Calculated properties

compound	symmetry	method	magnetic moment per atom [Bohr magnetons per atom]
LuN4Ta3	P63/mmc, hexagonal	r²SCAN	0.00
LiO6Ti2V2	C2, monoclinic	r²SCAN	0.00
BrEuHO	R3m, rhombohedral	r2SCAN+rVV10	1.75
iron(III) arsenate (FeAsO4)	I41md, tetragonal	r2SCAN+U	0.00